Computed values

compound & case & method & remark & result \\
\hline
ZrCp(NMe2)3 adsorbed on amorphous SiO2 with 4.1 OH per nm² & coverage 0.69 per nm², intact & r²SCAN+rVV10 & one small patch, and a learned potential made the glass; the surface is metastable, as it has a lower form; at best metastable, as a reacted form is lower in r2SCAN+rVV10 & shortest hydrogen bond (O-H···N, from the surface's H to the acceptor) 1.60 Å; largest change in Zr-N bond length on adsorption 0.077 Å; largest change in Zr-C bond length on adsorption -0.067 Å; largest change in C-N bond length on adsorption 0.018 Å \\
hydroxylated α-Al$_{2}$O$_{3}$(0001) (15.3 bridging OH per nm²) with adsorbed H$_{2}$Se & undissociated, 0.73 molecules/nm² & r²SCAN+rVV10 & - & shortest hydrogen bond (O-H···Se, from the surface's H to the acceptor) 2.67 Å; largest change in Se-H bond length on adsorption 0.057 Å \\